ZnAl2GeN4 in I-42m, at 600 K
functional: r²SCAN
median free path ℓ of the phonons that carry heat: 120 nm
median group speed of heat-conducting phonon modes: 4.8 km s⁻¹
τ_median of heat-conducting phonons: 23 ps

BiSe2 in C2/m, at 300 K
functional: r2SCAN+rVV10
median free path ℓ of the phonons that carry heat: 22 nm
median group speed of heat-conducting phonon modes: 1.5 km s⁻¹
τ_median of heat-conducting phonons: 15 ps

rhombohedral Li2ZrTeO6 in R3, at 300 K
functional: r²SCAN
median free path ℓ of the phonons that carry heat: 30 nm
median group speed of heat-conducting phonon modes: 4.1 km s⁻¹
τ_median of heat-conducting phonons: 6.2 ps

FeOCl-type titanium nitride bromide, at 600 K
functional: r2SCAN+rVV10
median free path ℓ of the phonons that carry heat: 8.9 nm
median group speed of heat-conducting phonon modes: 3.3 km s⁻¹
τ_median of heat-conducting phonons: 3.2 ps

orthorhombic ZnSiAsP in I212121, at 600 K
functional: r²SCAN
median free path ℓ of the phonons that carry heat: 130 nm
median group speed of heat-conducting phonon modes: 3.1 km s⁻¹
τ_median of heat-conducting phonons: 35 ps

half-Heusler ZrIrAs, at 300 K
functional: r²SCAN
median free path ℓ of the phonons that carry heat: 53 nm
median group speed of heat-conducting phonon modes: 2.4 km s⁻¹
τ_median of heat-conducting phonons: 17 ps

rhombohedral ordered Ga0.5Al0.5As0.5P0.5 in R3m, at 600 K
functional: r²SCAN
median free path ℓ of the phonons that carry heat: 120 nm
median group speed of heat-conducting phonon modes: 3.2 km s⁻¹
τ_median of heat-conducting phonons: 36 ps

beta-Ta3Ge, at 600 K
functional: r²SCAN
median free path ℓ of the phonons that carry heat: 28 nm
median group speed of heat-conducting phonon modes: 2.2 km s⁻¹
τ_median of heat-conducting phonons: 13 ps

ZnS in P3m1, at 300 K
functional: r²SCAN
median free path ℓ of the phonons that carry heat: 280 nm
median group speed of heat-conducting phonon modes: 2.5 km s⁻¹
τ_median of heat-conducting phonons: 98 ps

orthorhombic CaLu2O4 in Cmcm, at 300 K
functional: r²SCAN
median free path ℓ of the phonons that carry heat: 23 nm
median group speed of heat-conducting phonon modes: 2.7 km s⁻¹
τ_median of heat-conducting phonons: 8.5 ps

orthorhombic Sm4O4Se3 in Amm2, at 600 K
functional: r²SCAN
median free path ℓ of the phonons that carry heat: 8.5 nm
median group speed of heat-conducting phonon modes: 2.3 km s⁻¹
τ_median of heat-conducting phonons: 4.2 ps

tetragonal zirconium(IV) silicate in I41/amd, at 600 K
functional: r²SCAN
median free path ℓ of the phonons that carry heat: 22 nm
median group speed of heat-conducting phonon modes: 4.4 km s⁻¹
τ_median of heat-conducting phonons: 4.3 ps